DFT results

[rev-vdW-DF2] NiCp(NO) adsorbed on Ni-terminated δ-Ni2Si(100) (axes b < a < c) precovered with 2.9 N(CH3)2 per nm², 1.05 nm² cell (remark: the layer rearranges into a higher form than its reference, and a lower one may exist; an adsorbate's ring lies on the surface, and has nearly left its metal): shortest bond from adsorbate Ni to surface Si = 2.30 Å, shortest bond from adsorbate Ni to surface Ni = 2.54 Å, shortest bond from adsorbate C to surface Ni = 2.10 Å, shortest bond from adsorbate N to surface Ni = 1.83 Å, longest C-C bond length within the adsorbate = 1.48 Å, Ni-C bond length within the adsorbate = 2.02 Å
[rev-vdW-DF2] Ni(CH3NC(CH3)NCH2) adsorbed on Ni/Si-terminated NiSi(010) (axes b < a < c): shortest bond from adsorbate Ni to surface Si = 2.18 Å, shortest bond from adsorbate Ni to surface Ni = 2.39 Å, shortest bond from adsorbate C to surface Si = 1.95 Å, shortest bond from adsorbate N to surface Si = 1.82 Å, longest C-N bond length within the adsorbate = 1.46 Å, C-C bond length within the adsorbate = 1.50 Å